Computed values

With r2SCAN meta-GGA, we obtain for NiZnAl<sub>2</sub> [Pnma] (remark: the crystal is unstable) an energy liberated by reaction with solid Al of 0.35 eV per Al atom.

Calculations on the cubic LiCl (100)/cubic CuI (110) heterointerface with r2SCAN+rVV10 with HSE06 band edges yield a band offset VBM(LiCl) − VBM(CuI) of -2.47 eV and a band offset CBM(LiCl) − CBM(CuI) of 2.87 eV.

Calculations on the cubic LiBr (100)/tetragonal ThOS (001) heterointerface with r2SCAN+rVV10 with HSE06 band edges yield a band offset VBM(LiBr) − VBM(ThOS) of -1.09 eV and a band offset CBM(LiBr) − CBM(ThOS) of 3.20 eV.

With r2SCAN meta-GGA, we obtain for VW4B3 [Cmcm] an incompressibility of 332 GPa.

With r2SCAN+rVV10, we obtain for a film of monoclinic HfZrO<sub>4</sub> (001) [ferroelectric hafnia (100)] on orthorhombic ScAlN<sub>2</sub> (010) [wurtzite (10-10)] a work of separation per unit area of 2.08 J/m^2, a shortest nearest-neighbor distance across the interface of 2.06 Å and an interface dipole Δ of 1.91 eV.

Calculations on the a-Ga<sub>2</sub>O<sub>3</sub>/4H-SiC interface with r2SCAN with hybrid band edges (remark: a learned potential made the glass; this method failed a lab check: barrier for electrons) yield a band offset CBM(Ga<sub>2</sub>O<sub>3</sub>) − CBM(4H-SiC) of -1.01 eV. In experiments on the interface of SiC with Ga2O3 (amorphous), the conduction band offset is 0.89 eV (SiC's edge is the higher, amorphous Ga2O3 with 6H-SiC, by PVD, XPS Kraut method).

Calculations on β-(Al<sub>x</sub>Ga<sub>1−x</sub>)<sub>2</sub>O<sub>3</sub> (x = 0.125)/β-(Al<sub>x</sub>Ga<sub>1−x</sub>)<sub>2</sub>O<sub>3</sub> (x = 0.75), strained to β-Al<sub>0.25</sub>Ga<sub>1.75</sub>O<sub>3</sub> (010) with a dielectric-dependent hybrid+SOC (remark: this method failed a lab check: barrier for holes) yield a band offset VBM(β-Al<sub>0.25</sub>Ga<sub>1.75</sub>O<sub>3</sub>) − VBM(β-Al<sub>1.5</sub>Ga<sub>0.5</sub>O<sub>3</sub>) of 0.178 eV.

With HSE06+SOC, we obtain for GaN/Al<sub>x</sub>Ga<sub>1−x</sub>N (x = 0.5625), strained to AlN (0001) (remark: this method failed a lab check: barrier for holes) a band offset VBM(GaN) − VBM(Al<sub>0.5625</sub>Ga<sub>0.4375</sub>N) of 0.525 eV.

With r2SCAN+rVV10, we obtain for P-31m Ta2N(0001) on Pmc21 AlGaN2(010) [wurtzite (10-10)], fit 2 a shortest nearest-neighbor distance across the interface of 1.99 Å and an interface dipole Δ of 0.616 eV.

With r2SCAN+rVV10 with HSE06 band edges, we obtain for the tetragonal Na<sub>3</sub>PaF<sub>8</sub> (110)/tetragonal CuGaSe<sub>2</sub> (110) heterointerface a band offset VBM(Na<sub>3</sub>PaF<sub>8</sub>) − VBM(CuGaSe<sub>2</sub>) of -5.23 eV and a band offset CBM(Na<sub>3</sub>PaF<sub>8</sub>) − CBM(CuGaSe<sub>2</sub>) of -0.289 eV.

Calculations on Mg<sub>3</sub>Zn<sub>3</sub>In<sub>2</sub>N<sub>2</sub>S<sub>6</sub> [Pca2<sub>1</sub>] with r2SCAN meta-GGA yield a magnetic moment of 0.0 μB per atom.

With r2SCAN+rVV10, we obtain for P63mc BeO(10-10) on I-42d ZnCN2(100) a work of separation per unit area of 0.666 J/m^2, a shortest nearest-neighbor distance across the interface of 1.85 Å and an interface dipole Δ of -0.0149 eV.